First-principles data

| Formula | Symmetry | System | Functional | Result |
|---|---|---|---|---|
| CoIrW₂ | P4/mmm | iron-for-cobalt substitution, 1/8 substitution | BEEF-vdW | density of states within about 0.4 eV of the Fermi level 0.644 states/eV per atom |
| HgMgTe₂ | I4̄2d | chlorine-for-tellurium substitution, 1/20 substitution | r2SCAN | lattice constant a 6.527 Å; lattice constant c 13.11 Å; mean distance from the doped site to its 4 nearest neighbours 3.090 Å; change in volume per atom 0.878 % |